Calculated properties

Compound  Space group  Functional  G [GPa]  Young's modulus [GPa]
Mn3NiLi8O12  P2  r2SCAN+rVV10  95  229
Zr6GaN4  Cmcm  r2SCAN  106  269
ordered CoAs0.25P0.75  P2_1/m  r2SCAN  108  271
ordered W3Ge0.5Si0.5  P4mm  r2SCAN  168  420
AlTiRh2  I4/mmm  r2SCAN  99  257
Mn8BeCa7Te8O48  P1  r2SCAN+U  60  152
Zn3AsTe2  P6_3mc  r2SCAN+rVV10  15  42
TlAg3Mg4  P4/mmm  r2SCAN  21  55
Rb3HTe  Pm-3m  r2SCAN+rVV10  12  28
Tl2GeO3  P2_1/c  r2SCAN  13  32
Al3Zn2Cd2Cu3Te8Se2  P1  r2SCAN  23  61
CuSiO3  C2/m  r2SCAN+U+rVV10  22  55
TaBO4  I4_1/a  r2SCAN  159  410
MnNi7O8  Fm-3m  r2SCAN+U  102  262
MgCaGe  Pnma  r2SCAN  43  101
In11Ni9Rb2  R-3m  r2SCAN+rVV10  31  75
Cs2Mg5B4N8  C2/c  r2SCAN  18  48
Ag4Ti3C2  P-3m1  r2SCAN  61  158
Al12CaSi4O27  P-3  r2SCAN+rVV10  143  356
Sn2Sc2Ba5O11F2  I4/mmm  r2SCAN  61  157
BeNi5Ge3  P6_3/mcm  r2SCAN  41  115
La2ON  R-3m  r2SCAN  68  173
NaTh2As3O12  Cc  r2SCAN  42  105
Li2InRhF8  P21212  r2SCAN  40  104
Sn3Pt4Pr6  I4/mcm  r2SCAN  26  68
Bi8AuIr3  R-3  r2SCAN+rVV10  27  74
HfY2S5  Pnma  r2SCAN  50  126
CdZn3Se4  P-43m  r2SCAN+rVV10  24  65
Ga2BeO4  R-3  r2SCAN+rVV10  57  152
NH4Mo6S12·3NH3  Pm  r2SCAN+rVV10  16  42
Mo3Yb2O12  P-42_1m  r2SCAN  36  92
Ga7HfSb8  F-43m  r2SCAN+rVV10  22  58